Calculated properties

DFT (PBEsol) run on MgY4AuZn2 [R-3m], Mn substituting for Mg, 1 in 4 finished: DOS near EF (about ±0.4 eV) = 0.886 states/eV per atom, spin polarization near the Fermi level = -11.11 %, total magnetization of the cell = 2.725 μB, maximum atom-resolved spin moment = 3.415 μB